Calculated properties

Formula, Functional, Shortest bond from adsorbate C to surface Pt [Å], Shortest bond from adsorbate N to surface Pt [Å], Longest C-C bond length within the adsorbate [Å], C-N bond length within the adsorbate [Å]
CH3C(CH)NH2/Pt(111) adsorption system, rev-vdW-DF2, 2.03, 2.15, 1.52, 1.50